| compound | symmetry | case | method | remark | result |
|---|---|---|---|---|---|
| Ti<sub>8</sub>Si<sub>7</sub>Ge | P2/m, monoclinic | neutral Ti vacancy (V<sub>Ti</sub>) (site 2 of 4), periodic cell with 32 atoms | LDA | - | mean density of states in a window of roughly ±0.4 eV centred on E<sub>F</sub> 0.643 states/eV per atom |
| In<sub>4</sub>NP<sub>3</sub>(11-20) surface | R3m, rhombohedral | 10.2 Å thick | GGA-PBE | - | conduction band minimum below the vacuum level 4.6 eV |
| KLiNb2O6 | C2 | Zr substituting for Nb (site 1 of 2), 1 in 6 | r²SCAN | - | cell parameter a 5.294 angstrom; length of lattice vector b 9.878 angstrom; lattice parameter c 5.482 angstrom; average distance from the dopant site to its 6 nearest neighbors 2.083 angstrom; relative change in volume per atom 3.276 % |
| SrNiO<sub>2</sub>(001) surface | Cmcm, orthorhombic | 3.7 Å thick | LDA | - | net spin moment 0.2 Bohr magnetons per atom |
| HfTiS<sub>2</sub>Se<sub>2</sub> | P-3m1, trigonal | neutral H in an interstitial position (H<sub>i</sub>), relative to the pure elements, supercell of 24 atoms | SevenNet-0 (machine-learned potential) | doubtful: it includes the strain energy of another functional's geometry | formation energy 0.4 eV |
| europium hexaboride | Pm-3m, cubic | - | r2SCAN+rVV10 | - | maximum site-projected spin moment 6.707 μ_B |
| ZrWTe<sub>8</sub> | P422, tetragonal | - | GGA-PBE | - | mean density of states in a window of roughly ±0.4 eV centred on E<sub>F</sub> 0.328 states/eV per atom |
| Ge<sub>2</sub>SiC<sub>3</sub> | Cm, monoclinic | - | GGA-PBE | - | elastic Debye temperature θ<sub>D</sub> 758.6 K |
| Ge<sub>3</sub>Si<sub>3</sub>N<sub>8</sub> | Pm, monoclinic | Si-site B (B<sub>Si</sub>) (site 1 of 3), 1 in every 6 substituted | r²SCAN | - | computed widest DOS gap near the Fermi level E<sub>F</sub> 3.817 eV; computed electronic gap between occupied and empty levels 0.000 eV |
| MnCoNi<sub>6</sub> | P4/mmm, tetragonal | neutral Mn vacancy (V<sub>Mn</sub>), relative to the pure elements, supercell of 32 atoms | GGA-PBE | - | formation energy 1.8 eV |
| Ga<sub>2</sub>AlInO<sub>6</sub> | R3, rhombohedral | neutral Al-on-In antisite (Al<sub>In</sub>), relative to the pure elements, supercell of 40 atoms | TPSS | doubtful: it includes the strain energy of another functional's geometry | formation energy -3.7 eV |
| ditantalum silicide | Ibam, orthorhombic | Si-site Ga (Ga<sub>Si</sub>), (100)-oriented, in-plane biaxial strain of -1%, 1 of 8 sites doped | GGA-PBE | - | mean density of states in a window of roughly ±0.4 eV centred on E<sub>F</sub> 0.559 states/eV per atom |
| hexagonal chromium disilicide | - | neutral Si-on-Cr antisite (Si<sub>Cr</sub>), Cr-rich environment, 27 atoms per supercell | LDA | doubtful: it includes the strain energy of another functional's geometry | formation energy 5.1 eV |
| Al2InGaO6 | P-3m1 | - | GGA-PBEsol | - | computed widest DOS gap near the Fermi level E<sub>F</sub> 2.420 eV; computed electronic gap between occupied and empty levels 2.420 eV |
| lutetium(III) fluoride(11-20) surface | P-3m1, trigonal | 3.9 Å thick | PW91 | - | computed minimum direct band gap 7.063 eV |
| Hf<sub>2</sub>SnSiO<sub>8</sub> | I-4m2, tetragonal | - | GGA-PBEsol | - | computed bandgap energy 3.5 eV |